First-principles data

compound, symmetry, functional, shear modulus [GPa], Young's modulus [GPa], Poisson ratio, density [g/cm³], hydrostatic bulk modulus [GPa], universal anisotropy index
Cd2SiAs4, Pnma, r²SCAN, 22.9, 59.8, 0.31, 5.41, 51.2, 0.33